First-principles data

At the PET-MAD level, LaZrSb (001) [No. 139] shows a transition-state energy for splitting NH3 by a learned potential, which relaxed the structures of 0.50 eV, an adsorption energy of whole NH3 by a learned potential, which relaxed the structures of -0.64 eV and an energy of NH3's fragments side by side by a learned potential, which relaxed the structures of -0.71 eV.
According to PET-MAD, NbCoP (210) [No. 62] has a transition-state energy for splitting NH3 by a learned potential, which relaxed the structures of 0.35 eV, an adsorption energy of whole NH3 by a learned potential, which relaxed the structures of -1.16 eV and an energy of NH3's fragments side by side by a learned potential, which relaxed the structures of -0.98 eV.